formula & space group & case & functional & remark & result \\
\hline
tetragonal In$_{8}$Mg$_{2}$Ni & P4/mmm & (001) slab & r2SCAN & on the MgIn side of (001), next to In and Mg & r2SCAN E$_{act}$ for CO_ads dissociation 1.58 eV; E$_{a}$(CO(g) dissociative adsorption, r2SCAN) 1.17 eV; DFT-r2SCAN energy of side-by-side CO dissociation products -0.58 eV; r2SCAN saddle-point energy for CO dissociation 1.17 eV \\
orthorhombic ScSe$_{3}$ & Cmcm & - & rev-vdW-DF2 & - & calculated bandgap 0.00 eV \\